Within DD-r2SCAN, rhodium substituting for silicon (Rh_{Si}) in beta-silicon nitride (minimum-energy configuration at every charge state) (remark: not checked against measurements) is found to have a relaxation volume (charge +1, Fermi level at the valence band top) of 5.3 Å³, a relaxation volume (charge +1, Fermi level at the conduction band bottom) of 7.6 Å³, a slope of the formation energy with tensile biaxial strain in the (001) plane (charge +1, Fermi level at the valence band top) of -105 meV/%, a slope of the formation energy with tensile strain under uniaxial stress along [100] (charge +1, Fermi level at the valence band top, minimum over orientations) of -78 meV/% and a slope of the formation energy with tensile strain under uniaxial stress along [100] (charge +1, Fermi level at the valence band top, maximum over orientations) of 8 meV/%. Beryllium substituting for indium (Be_{In}) in bixbyite indium oxide [Ia-3] (charge -1, on the In site with 6 O at 2.13 to 2.23 Å, atom: In with 6 O at 2.09 to 2.23 Å, 4.1 Å from the defect) was studied in r2SCAN, where its Bader charge of In (ground state) equals 1.94 e and its change in the Bader charge of In (from the perfect crystal) equals 0.00 e. Within HSE06, B on Si's site next to interstitial H in Si2N2O [Cmc21] (charge -1, spin 1/2, about C1 symmetry, nucleus: Si with 1 O at 1.64 Å and 3 N at 1.71 to 1.74 Å, 2.82 Å from the atom with the most spin) (remark: this charge is never the stable one) is found to have a net spin on the atom (in its Voronoi cell) of -0.001 electrons and a net p spin on the atom (in its PAW sphere) of -0.001 electrons. Within r2SCAN+rVV10, a free-standing (111) film of 5 cation layers cut from cubic P-43m HfO2 (with 4 H2O taken up on each face per 44 Å² cell) (remark: not checked against measurements; the film left that phase as it relaxed, and what it became depends on the search; some molecules are loosely bound and turn easily; sensitive to the arrangement of H; the k-mesh can miss a band edge) is found to have an ionisation energy (face with the higher vacuum level) of 6.12 eV, an ionisation energy (face with the lower vacuum level) of 5.54 eV, an electron affinity (face with the higher vacuum level) of 1.40 eV, an electron affinity (face with the lower vacuum level) of 0.83 eV and a calculated band gap (counting any surface states) of 4.7 eV. a single N-for-Si substitution 0.7 Å under the mixed Si–Ti termination of TiSi(210) (axes b < c < a, N relaxes off the site) was studied in BEEF-vdW on rescaled rev-vdW-DF2 geometries (remark: the same calculation in rev-vdW-DF2 missed its lab check on pure metals), where its substitution energy (N taken from gaseous NH3 minus 3/2 H2, Si returned to solid Si) equals 1.36 eV and its segregation energy (from the like site 5.0 Å deep, negative if this site is favored) equals -0.25 eV. a random hcp Ru0.917Al0.083 alloy was studied in r2SCAN (remark: this method probably overstates the magnetism), where its mean Bader charge of Ru equals -0.19 e and its mean Bader charge of Al equals 2.04 e. the aqueous-phase reaction SiH2(OH)-Si(SiH3)2GeH3 + HF2⁻ (Si–Si cleavage, SiGe cluster model) (3 additional explicit waters, etchant concentration 1 mol/L, associative mechanism, alternative to the lowest-energy path located) was studied in r2SCAN-D4/SMD//B3LYP-D4 (remark: this method missed its lab check; rough, as a constrained structure stands in for a saddle), where its Gibbs energy barrier at 25 °C (largest rise from the reactants or any minimum reached first) equals 80.4 kJ/mol. the step MoOF4* + B* → MoOF3* + BF* on Mo(110) with a preadsorbed B coverage of 23.2 nm⁻² (A = 1.12 nm²) was studied in harmonic transition-state theory on rev-vdW-DF2 (remark: this method missed its lab check on clean surfaces' barriers; the barrier may be too high, as the path starts above the reactants' lowest state; the barrier may be too low, as DFT didn't follow the whole path; DFT didn't follow the whole path; may be too fast, as any rise to the separated fragments isn't counted), where its log10 of the forward rate constant in s⁻¹ (200 °C, per site at unit coverages) equals 5.5, its log10 of the forward rate constant in s⁻¹ (300 °C, per site at unit coverages) equals 6.8 and its log10 of the forward rate constant in s⁻¹ (400 °C, per site at unit coverages) equals 7.7. Within HISS, one added water molecule (whole or as two hydroxyls) in amorphous In-Zn oxide (In:Zn = 1:2) (at a site beside a void where it rests at charge 0 as two hydroxyls, with O bonded to Zn at 1.96 Å, Zn at 1.99 Å, In at 2.21 Å, and O bonded to Zn at 1.95 Å, Zn at 2.11 Å) (remark: a learned potential made the glass; not checked against measurements, and a related check on crystals missed; one site in one model) is found to have an energy as two hydroxyls less that as the whole molecule of -0.18 eV. Within r2SCAN on r2SCAN+rVV10 geometries, a surface Si atom (bonded to 4 O, and to N of the adsorbate; 1.5 Å below the adsorbate-free surface's top heavy atom) beside intact adsorbed BuNH2 on dried amorphous SiO2, with strained, exposed Si and 1.4 free OH per nm² (coverage 0.69 per nm²) (remark: one small patch, and a learned potential made the glass; the surface is metastable, as it has a lower form) is found to have a Bader charge of Si (ground state) of 3.21 e and a Bader charge of Si (with the core hole, counting its charge) of 3.29 e. A nitrogen interstitial defect (N_{i}) in 2H-molybdenum diselenide [P63/mmc] was studied in DD-RSH-CAM (remark: a lower state may be missing; this method missed its lab check on levels), where its emission width at 300 K (electron capture at charge 0) equals 0.21 eV. Si–Si bond cleavage by water in the presence of aqueous F⁻ in the Si model cluster SiH(SiH3)2-SiH3 (3 additional explicit water molecules, 1 M etchant, associative mechanism) was studied in DLPNO-CCSD(T)/CBS//B3LYP-D4 plus ωB97M-V/SMD solvation (remark: this method missed its lab check; the change with temperature is unreliable), where its log10 of the Eyring rate per bond in s⁻¹ (80 °C, 1 mol/L of etchant) equals -8.5. Within r2SCAN, one S atom captured by the Al monovacancy in TiAl (titanium aluminide) [P4/mmm] (S coordinated by 8 Ti and 4 Al, vacancy formation energy included, S referenced to S2 gas and removed Al to elemental Al) (remark: not checked against measurements; run without spin, though r2SCAN would give the crystal moments) is found to have a solution energy (without zero-point energy) of -0.34 eV and a solution energy (with zero-point energy) of -0.34 eV. A Zn atom (bonded to 5 O; 3.64 Å from the defect) at an O vacancy holding one H (charge +1; as H on metal; the missing O was bonded to 4 In; nearest metals In at 2.1 Å, In at 2.3 Å, In at 2.3 Å, In at 2.5 Å and Ga at 3.5 Å) in a-In–Ga–Zn–O with cation ratio In:Ga:Zn = 3:1:2 was studied in LAK on r2SCAN geometries (remark: such values missed their lab check; a learned potential made the glass), where its quadrupole coupling C_Q of ⁶⁷Zn equals 21.7 MHz. the gas-phase reaction MoF6 + SiH(NH2)3 → MoHF5 + SiF(NH2)3 (second reactant: a molecular model of a hydride on nitride; surface modeled: silicon nitride) was studied in ωB97X-D3(BJ), where its activation entropy at 298 K and 1 bar (from separated reactants, singlet path) equals -170.2 J/(mol K) and its zero-point contribution to the activation enthalpy (from separated reactants, singlet path) equals 6.9 kJ/mol. the gas-phase dissociative ionization e⁻ + Zr(NMe2)(OH)2 → Zr(NMe2)(OH)⁺ + OH + 2 e⁻ was studied in PBE0-D3(BJ)//ωB97X-D3(BJ) (remark: not checked against measurements), where its thermochemical threshold energy at 0 K equals 11.20 eV. Within HISS, an intact N2 molecule in the interstitial space of amorphous In–Ga–Zn oxide (In/Ga/Zn = 5/1/3) (relative to N2 gas with EF at the conduction band minimum, for a void-adjacent site whose q = 0 configuration is N2 bound end-on to Zn at 2.24 Å, distal N not metal-bound) (remark: a learned potential made the glass; not checked against measurements; without dispersion; one site in one model) is found to have a formation energy (charge 0) of 1.77 eV. Within HSE06, selenium substituting for nitrogen (Se_{N}) in h-boron nitride (remark: this method missed its lab check on levels) is found to have a zero phonon line (hole capture at charge 0) of 3.89 eV, a relaxation energy (hole capture at charge 0) of 0.61 eV, a mean phonon energy (hole capture at charge 0) of 95 meV, a lower bound on the Huang Rhys factor (hole capture at charge 0) of 6.4, a classical barrier to nonradiative capture (hole capture at charge 0) of 4.45 eV and an emission peak if radiative (hole capture at charge 0) of 3.28 eV. Cu_4 cluster on the clean Ti-terminated TiN(111) surface (most stable structure located, not reacted with the substrate) was studied in PBEsol (remark: the same calculation in r2SCAN+rVV10 missed its lab check; the slab's magnetism may be an artefact), where its energy per atom relative to the bulk metal equals 0.00 eV, its binding energy per atom against free atoms (positive if bound) equals 4.08 eV and its energy to split into adsorbed clusters of 2 and 2 atoms equals 0.48 eV. A fluorine interstitial defect (F_{i}) in monoclinic arsenic triselenide was studied in DD-RSH-CAM, where its distance from the F atom to its nearest neighbour, As (charge +1) equals 1.68 Å and its distance from the F atom to its nearest neighbour, As (charge -1) equals 1.81 Å. Within r2SCAN+rVV10, B-doped zinc-blende Al0.75Sc0.25N (2.08% of cations replaced) (σ = 0, single SQS configuration, Al35Sc12BN48) is found to have an effective coordination number of Al of 4.0, a mean bond length of Al of 1.905 Å, an effective coordination number of Sc of 4.0, a mean bond length of Sc of 2.065 Å, an effective coordination number of B of 3.9 and a mean bond length of B of 1.663 Å. the ionizing electron–SiH(NH2) collision in the gas phase that yields the SiH cation, a neutral NH2 fragment and 2 free electrons was studied in CCSD(T)//ωB97X-D3(BJ) (remark: not checked against measurements), where its thermochemical threshold energy at 0 K equals 12.41 eV. Within r2SCAN with HSE06 band edges, interstitial Ni in ferroelectric LiNbO3 [R3c] (remark: a lower state may be missing; less sure for a partly filled d or f shell; a charge may not be stable; the host's gap is unsure) is found to have a transition level above valence band (+2/+1) of 4.11 eV, a transition level below conduction band (+2/+1) of 0.92 eV, a transition level above valence band (+1/0) of 4.11 eV and a transition level below conduction band (+1/0) of 0.92 eV. The reaction SiH2Cl* + H* → SiH2* + HCl(g) (elimination from an adsorbed fragment; the group's Cl leaves with the other site's H) at neighbouring atoms of two dimers in one row (Ge-SiH2Cl and Ge-H) on otherwise H-covered Ge(001)-2×1 (2.56 nm² cell) was studied in RPBE//r2SCAN+rVV10 (remark: not checked against measurements; the path's product lies well above the lowest), where its reverse barrier (from the adsorbed products) equals 0.00 eV and its overall barrier (largest rise from any state to a later one, desorption included) equals 2.49 eV. Within scalar-relativistic LDA, an isolated system of one neutral iodine atom and one neutral thallium atom (most stable electronic state found, E = 0 for the dissociated atoms) (remark: not checked against measurements; lacks spin-orbit coupling, which matters here) is found to have an interaction energy (1.2 Å apart) of 150.7 eV, an interaction energy (1.3 Å apart) of 98.25 eV, an interaction energy (1.4 Å apart) of 64.49 eV, an interaction energy (1.5 Å apart) of 42.32 eV, an interaction energy (1.6 Å apart) of 27.48 eV and an interaction energy (1.8 Å apart) of 10.46 eV. Within PBEsol, interstitial F in the Σ5 (310)[001] symmetric tilt GB of CaF2-structured CoSi2 (one segregated atom for every 0.89 nm² of boundary) (remark: not checked against measurements) is found to have a segregation energy from an interstitial site in bulk CoSi2 (negative if bound) (most stable site) of -2.51 eV. the reaction Cu(iPr-amd)* → Cu(CH3CH(CH2)NC(CH3)NCH(CH3)CH3)* + H* on Al-terminated θ-CuAl2(001) (iPr-amd: N,N'-diisopropylacetamidinate) was studied in rev-vdW-DF2, where its C-H distance in the transition state (breaking bond) equals 1.51 Å, its magnitude of the transition state's imaginary frequency (rigid slab) equals 1294 cm-1, its net Bader charge on the adsorbate in the transition state equals -2.17 e and its zero-point correction to the forward barrier equals -0.19 eV. The gold-fluorine pair (Au_{Si}–F_{i}) in c-silicon (charge 0, spin 1, about Cs symmetry, nucleus: F with 1 Si at 1.62 Å, part of the defect, 3.01 Å from the atom with the most spin) was studied in HSE06 (remark: the ground state is unsure; in a test radical the isotropic part was over 25% off the all-electron value), where its isotropic ¹⁹F hyperfine coupling a equals -8.99 MHz and its axial ¹⁹F hyperfine coupling b (A∥ = a + 2b) equals -1.84 MHz. A Zn atom (neighbours O at 1.92, 1.94 and 1.99 Å; nearest metal Ga at 2.90 Å; 4.47 Å from the defect) with the most spin in its sphere at an O vacancy holding one H (charge 0; as H on metal; the missing O was bonded to 3 In and 1 Ga; nearest metals Ga at 1.7 Å, In at 2.0 Å, In at 2.3 Å, In at 2.5 Å and Ga at 3.4 Å) in InGaZnO4 in the amorphous phase was studied in LAK on r2SCAN geometries (remark: a learned potential made the glass; this form is never the stable one in HSE06), where its net s spin on the atom (in its PAW sphere) equals 0.080 electrons, its net p spin on the atom (in its PAW sphere) equals 0.066 electrons and its net d spin on the atom (in its PAW sphere) equals -0.005 electrons. Within HSE06, a missing gallium atom with 2 added H near the interface of amorphous HfO2 on amorphous InGa3Zn2O8 (3.0 Å into the a-InGa3Zn2O8 from interface 1) (remark: one site in one model; the passivant doesn't stay bonded at the defect; this method missed its lab check) is found to have an isotropic O-17 hyperfine coupling of the atom with the most spin (charge state +2) of -49.3 MHz. a shorted capacitor of wurtzite AlN (0001) between SrO-ended SrVO3(001) electrodes (8 cation planes thick, cubic perovskite SrVO3 strained to fit the film, single domain) was studied in r2SCAN+rVV10 (remark: not checked against measurements; an electrode reconstructed; an interface reacted; a band edge is near the Fermi level in r2SCAN+rVV10, so carriers may spill into the film), where its out-of-plane polarization in the film's middle as a share of the bulk's equals 88 %. An O atom (bonded to 1 Al at 1.82 Å, 1 W at 2.13 Å and 1 Zr at 2.18 Å; bonded to the added Al; 2.0 Å into the orthorhombic Hf0.5Zr0.5O2 from the electrode's outer plane that the polarization points towards) at Al on Zr's site (3.1 Å into the orthorhombic Hf0.5Zr0.5O2 from the electrode's outer plane that the polarization points towards) in a stack of metal–insulator–metal stack of o-Hf0.5Zr0.5O2 and two W(001) contacts, enriched in oxygen by 6.0 atoms per nm² was studied in PBEsol ΔSCF on r2SCAN geometries (remark: atoms' shifts narrowly missed their lab check; one small model of the interface; the stack has a lower, rebuilt form; the shift's zero is unsure by a few tenths of an eV), where its core-level O 1s binding-energy shift (relative to the mean line 3 to 5.5 Å from the metal in the orthorhombic Hf0.5Zr0.5O2 without the defect) equals -0.60 eV, its initial-state part of the O 1s shift (relative to the mean line 3 to 5.5 Å from the metal in the orthorhombic Hf0.5Zr0.5O2 without the defect) equals -0.31 eV and its final-state (screening) part of the O 1s shift (relative to the mean line 3 to 5.5 Å from the metal in the orthorhombic Hf0.5Zr0.5O2 without the defect) equals -0.29 eV.